r2SCAN+rVV10 run on Cl-covered Co(0001) at a coverage of 6.3 Cl atoms/nm², starting from the clean surface, 0.63 nm² cell (remark: from a provisional projection) finished: back-bond strength as mean ICOHP before modification, Co–Co bonds that stay intact at surface Co bonding to 1 added Cl = -1.26 eV, final-state average ICOHP of the unbroken back bonds to Co of surface Co atoms having 1 added Cl neighbours = -1.20 eV